First-principles data

SrCaO2 [P-3m1], P-3m1 order with 38% unlike pairs
functional: hybrid DFT (HSE06)
ΔE_f: -2.74 eV/atom

Pb5Se2I6 [C2/m]
functional: r2SCAN+rVV10
unit cell dimension a: 14.45 Å
unit-cell edge length b: 4.470 Å
cell parameter along the c axis: 15.06 Å
mass density: 6.747 g/cm³
average nearest-neighbour interatomic distance: 3.063 Å
conventional unit-cell parameter β: 98.51 degrees